ordered Na0.5Li0.5S (P3m1, no. 156), +0.75% equibiaxial strain in (0001) by HSE06@PBE → calculated band gap 2.28 eV
zinc blende CdTe, +0.5% equibiaxial strain in (110) by B3LYP → calculated smallest direct gap 1.846 eV; vs observed: unstrained CdTe (F-43m): band gap = 1.49 eV (300 K)